Calculated properties

compound & space group & case & measured & functional & remark & theoretical VBM–CBM gap [eV] \\
\hline
trigonal arsenic (As) & P$\bar{3}$m1 & 2D form, 4-layer & bulk As (amorphous): band gap 1.18 eV (300 K) & GGA-PBEsol & doubtful: the gap is so narrow that the bands may be crossed or inverted & 0.04 \\
rhombohedral B$_4$PAs$_2$Sb & R3m & - & - & HSE & - & 1.16 \\
rhombohedral intermetallic MgLaPd$_4$In$_2$ & R$\bar{3}$m & - & - & HSEsol & - & 0.00 \\
La2Se3 & P21/m & - & La2Se3 (I-43d): band gap 2.3 eV & HISS & - & 1.67 \\
cubic Mn$_3$Ge (manganese germanide) & Pm$\bar{3}$n & - & Mn3Ge (phase not stated): band gap 0 eV (a metal, no gap) & TM & - & 0.00 \\
orthorhombic intermetallic IrCo(001) surface & Pnma & 10.3 Å slab & - & HSE & - & 0.00 \\
monoclinic KGaSe$_2$ (potassium gallium selenide) & C2/c & (001) surface plane, 10.7 Å slab & - & HSE & - & 3.47 \\
orthorhombic K$_2$AgVS$_4$ (potassium silver vanadium sulfide) & Fddd & (010) surface plane, 9.6 Å slab & - & r²SCAN & - & 0.68 \\
rhombohedral intermetallic Ta$_3$Fe$_7$CoSn & R3m & - & - & PBEsol+DMFT & - & 0.00 \\
orthorhombic intermetallic TiCoNi$_2$Al$_2$ & Cmmm & - & - & optPBE-vdW & - & 0.00 \\
orthorhombic intermetallic Ti$_6$V$_6$MnCu$_2$ & Fmmm & - & - & HSE & - & 0.00 \\
monoclinic GaAl$_2$AsSb$_2$(010) surface & Cm & 6.4 Å slab & - & HSE & - & 0.62 \\
tetragonal RbKBrI(110) surface & P4/mmm & 13.8 Å slab & - & r²SCAN & - & 4.73 \\
intermetallic Fe$_4$Ni$_5$ & - & slab model of the (100) surface, thickness ≈ 11 Å, indexed as {110} in the underlying cubic cell, Mn substituted for the outermost Fe & - & r²SCAN & - & 0.00 \\
Ca3La2 & R-3m & (11-20) surface, 7.5 Å film & - & BEEF-vdW & - & 0.00 \\
rhombohedral intermetallic Co$_3$Ag$_2$Cu$_2$(11$\bar{2}$0) surface & R3m & 6.5 Å slab & - & r²SCAN & - & 0.00 \\
intermetallic Sc$_3$Ru$_2$Pt & - & slab model of the (101) surface, t$_{film}$ ≈ 12 Å, surface ∥ parent {310}_cubic & - & r²SCAN & - & 0.00 \\
Cs2CaI4 & I4/mmm & - & - & optB88-vdW & - & 3.67 \\
monoclinic potassium hexafluoroarsenate (KAsF$_6$) & C2/m & (010) surface plane, 11.5 Å slab & - & HISS & - & 9.60 \\
trigonal GaAl$_3$As$_2$Sb$_2$(11$\bar{2}$0) surface & P3m1 & 8.3 Å slab & - & HSE & - & 1.93 \\
trigonal TaTi$_2$O$_6$ (tantalum titanium oxide) & P$\bar{3}$1m & (11$\bar{2}$0) surface plane, 7.4 Å slab & - & HSE & doubtful & 0.35 \\
FeAgO4 & I41/a & - & - & GGA-PBEsol & - & 0.00 \\
rhombohedral intermetallic Pd$_2$Ni$_2$Zn$_3$ & R$\bar{3}$m & - & - & HSE & - & 0.00 \\
trigonal intermetallic ScAu$_2$AgGa$_2$(11$\bar{2}$0) surface & P$\bar{3}$m1 & 4.4 Å slab & - & GGA-PBEsol & - & 0.00 \\
SiTe2 & P21/c & sheet, 1 layer & - & HSE03 & - & 2.02 \\
Ta2Mo4BC3 & Amm2 & - & - & HSE & - & 0.00 \\
rhombohedral Ag$_3$VS$_3$Se & R3m & - & - & HSE & - & 1.72 \\
CaNiIn4 & Cmcm & (110) surface, 8.5 Å film & - & HSE & - & 0.00 \\
monoclinic Mo$_2$S$_2$SeTe & C2/m & - & - & r2SCAN+D3(BJ) & - & 0.79 \\
trigonal Hf$_2$Ta$_2$CN$_3$(11$\bar{2}$0) surface & P$\bar{3}$m1 & 7.7 Å slab & - & AM05 & - & 0.00 \\
NbRu2Fe & P4/mmm & (110) surface, 6.6 Å film & - & LDA (VWN) & - & 0.00 \\
trigonal intermetallic Ta$_2$WCo$_9$(0001) surface & P$\bar{3}$m1 & 12.4 Å slab & - & HSE & - & 0.00 \\